{"formula": "trigonal Ba2 La1 P2", "sg": "P-3m1", "xc": "DFT-PBE", "volumetric mass density [g/cc]": 3.96, "decomposition energy (negative if stable) [meV atom⁻¹]": 16, "cohesive energy per atom [eV per atom]": 4.13, "DOS at EF [per eV per atom]": 0.52}
{"formula": "rhombohedral Ag2 Br4 I3", "sg": "R-3m", "case": "wavelength: 288, thickness: 10", "xc": "r2SCAN, from the optical spectrum", "conduction-electron plasma energy [eV]": 1.56}
{"formula": "hexagonal strontium oxide", "sg": "P-6m2", "measured": "SrO (NaCl type, Fm-3m): band gap 6.0 eV (approximate)", "xc": "hybrid DFT (HSE06)", "calculated band gap Eg [eV]": 4.33}
{"formula": "tetragonal La1 Ru1 Si3", "sg": "I4mm", "xc": "PBEsol, fully quasi-harmonic", "fully quasi-harmonic average linear thermal expansivity at 300 K using the PBEsol functional [10⁻⁶/K]": 8.9}
{"formula": "monoclinic Cu3 Na1 Se2", "sg": "C2/m", "xc": "DFT (r2SCAN)", "enthalpy of formation [eV per atom]": -0.45}
{"formula": "orthorhombic Ag1 Na1 Te6", "sg": "Cmmm", "xc": "r2SCAN+rVV10", "enthalpy of formation [eV per atom]": -0.21}
{"formula": "Si2ON2", "sg": "C2/c", "xc": "r2SCAN, averaged at 300 K", "direction-averaged hole mass [m0]": 1.65}
{"formula": "tetragonal Nb3 Re1", "sg": "P4/mmm", "xc": "DFT (r2SCAN)", "cell volume per atom [Å3/atom]": 17.0}
{"formula": "tetragonal Mg2 Pt4 Si1", "sg": "I4/mmm", "xc": "DFT (r2SCAN)", "magnetic moment [μ_B/atom]": 0.00}
{"formula": "GeSb2I2", "sg": "R-3m", "xc": "r2SCAN+rVV10", "magnetic moment [μ_B/atom]": 0.00}
{"formula": "tetragonal Au1 Na1 S2", "sg": "P4/mbm", "xc": "r2SCAN, of the electrons alone, at long wavelengths", "index of refraction": 2.649, "Δn": 1.033}
{"formula": "monoclinic Cd1 Cl1 Hg1 P1", "sg": "C2/m", "xc": "r2SCAN+rVV10", "enthalpy of formation [eV per atom]": -0.51}
{"formula": "gallium phosphide", "case": "temperature: 300, carriers: holes, doping: 19", "xc": "DFT (r2SCAN)", "Fröhlich scattering rate for holes in the pristine material at 300 K [per ps]": 13.3, "high-frequency dielectric constant ε∞ used in the AMSET calculation": 9.4, "static dielectric constant εs (AMSET input)": 11.4, "ħω_po [meV]": 49, "longitudinal elastic modulus (AMSET input) [GPa]": 165}
{"formula": "trigonal ordered GeTe0.25Se0.75", "sg": "P3m1", "xc": "r2SCAN+D4", "enthalpy of formation [eV per atom]": -0.18}
{"formula": "orthorhombic B4 Mg1 Mn2", "sg": "Immm", "xc": "DFT (r2SCAN)", "enthalpy of formation [eV per atom]": -0.28}
{"formula": "K2SnI2F2", "sg": "I4/mmm", "xc": "optB86b-vdW", "cell volume per atom [Å3/atom]": 29.2}